First-principles data

[r2SCAN meta-GGA] Mo3Ru3Co2 in Pmm2: N(E) within ~0.2 eV of E_F = 1.085 states/eV per atom, near-E_F spin polarization = -12.58 %, largest atomic spin magnetic moment = 1.573 μB
[DFT (PBEsol)] Ti5Pd in P4/mmm, no. 123, uniaxial [001] strain of -0.8%: N(E) within ~0.2 eV of E_F = 1.288 states/eV per atom, strain energy = 0.368 meV/atom, uniaxial stress σ (positive in tension) = -0.437 GPa
[r2SCAN meta-GGA] ScB2 in Cmcm: N(E) within ~0.2 eV of E_F = 0.456 states/eV per atom
[DFT-LDA] Y2AgZn4Ga3 in P-4m2, no. 115: N(E) within ~0.2 eV of E_F = 0.343 states/eV per atom
[DFT (PBEsol)] V4N in Pm-3m, no. 221, +1% (110) biaxial strain: N(E) within ~0.2 eV of E_F = 1.180 states/eV per atom, strain energy = -0.452 meV/atom, mean in-plane stress σ_∥ (positive = tensile) = -0.481 GPa
[OFR2] VCu3 in P63/mmc, no. 194 (remark: not the ground state): N(E) within ~0.2 eV of E_F = 0.890 states/eV per atom, near-E_F spin polarization = 26.49 %, largest atomic spin magnetic moment = 1.718 μB
[r2SCAN meta-GGA] VRu8 in I4/mmm, no. 139, lattice fixed to that of VNi8: N(E) within ~0.2 eV of E_F = 0.795 states/eV per atom
[AM05] Co7Ge in Pmm2, no. 25: N(E) within ~0.2 eV of E_F = 1.193 states/eV per atom, near-E_F spin polarization = -62.61 %, largest atomic spin magnetic moment = 1.600 μB
[MS-B86bl] Pt8Cu in I4/mmm, no. 139: N(E) within ~0.2 eV of E_F = 1.227 states/eV per atom
[r²SCAN+SOC] AuLi4 in I4/m, no. 87: N(E) within ~0.2 eV of E_F = 0.320 states/eV per atom
[rSCAN] RhAs in P63/mmc, no. 194: N(E) within ~0.2 eV of E_F = 0.556 states/eV per atom, Fermi velocity averaged over the Fermi surface = 6.183 10⁵ m/s
[rMS-RPBEl] Nb5Pd2 in I4/mmm, no. 139: N(E) within ~0.2 eV of E_F = 0.890 states/eV per atom
[r2SCAN meta-GGA] Hf2IrSi2 in C2/m, no. 12, at p = 6 GPa: N(E) within ~0.2 eV of E_F = 0.414 states/eV per atom
[r2SCAN meta-GGA] Au2AgIn2Sn in R3m, no. 160, -3.6% (0001) biaxial strain: N(E) within ~0.2 eV of E_F = 0.316 states/eV per atom, mean in-plane stress σ_∥ (positive = tensile) = -2.810 GPa
[DFT-LDA] CrNi6Sn in P4/mmm, no. 123, [001] axis strained by +2%, remaining dimensions unchanged: N(E) within ~0.2 eV of E_F = 0.949 states/eV per atom, near-E_F spin polarization = 61.89 %, largest atomic spin magnetic moment = 1.495 μB
[DFT (PBEsol)] Hf4CN in I-4m2, no. 119, lattice fixed to that of Ti4CN: N(E) within ~0.2 eV of E_F = 0.422 states/eV per atom